{"compound": "CdHg3S4", "space_group": "No. 221", "method": "PBEsol", "remark": "doubtful: the cell and its end members may not have kept one structure", "mixing energy relative to CdS and HgS in the Fm-3m structure [meV atom⁻¹]": 4.371}